| Crystal | Symmetry | Method | Calculated smallest direct band-gap energy E_g,dir [eV] | Crystallographic density D_x [g/cm3] |
|---|---|---|---|---|
| NaLiCo2S4 | P-3m1 | r2SCANh | 2.36 | 3.79 |